Simulation summary

hexagonal MnTa4S8 in P63/mmc, #194 by r²SCAN => bulk modulus B 72 GPa
hexagonal Zr3AuAl3Ge2 in P-62m, #189 by r²SCAN => bulk modulus B 130 GPa
orthorhombic CoGa2Al in Cmcm, #63 by r²SCAN => bulk modulus B 118 GPa
orthorhombic Ca3MgGa3 in Cmcm, #63 by r²SCAN => bulk modulus B 41 GPa
thoreaulite (SnTa2O6) by r²SCAN => bulk modulus B 125 GPa
rhombohedral Sc4AgZn3 in R-3m, #166 by r²SCAN => bulk modulus B 84 GPa
tetragonal AgIn3P2Te2 in P-4m2, #115 by r2SCAN+rVV10 => bulk modulus B 56 GPa
HfTa2Al4 in I4/mmm by r²SCAN => bulk modulus B 148 GPa
orthorhombic WCoPt in Imm2, #44 by r²SCAN => bulk modulus B 275 GPa
orthorhombic Mo2Co5Rh in Amm2, #38 by r²SCAN => bulk modulus B 233 GPa
orthorhombic HfTa2Si in Cmcm, #63 by r²SCAN => bulk modulus B 184 GPa
tetragonal Ni2GaAl in P4/mmm, #123 by r²SCAN => bulk modulus B 178 GPa